DFT results

cubic ordered Hf<sub>0.25</sub>Zr<sub>0.75</sub>S<sub>2</sub> (space group P-43m, No. 215)
functional: DFT (r2SCAN)
E<sub>f</sub>: -1.58 eV atom⁻¹

orthorhombic ZnGeH<sub>6</sub> (space group Imma, No. 74)
functional: PET-OMat-S (machine-learned potential)
E<sub>f</sub>: 0.29 eV atom⁻¹